Simulation summary

r2SCAN+rVV10 predicts that AuI5Rb2 (space group I4mm, No. 107) has an in-plane (ab) hole effective mass of 0.18 mₑ and an effective hole mass along the crystallographic c axis of 2.4 mₑ.

DFT (r2SCAN) gives DyHg (space group Pm-3m) a formation energy per atom of -0.59 eV per atom.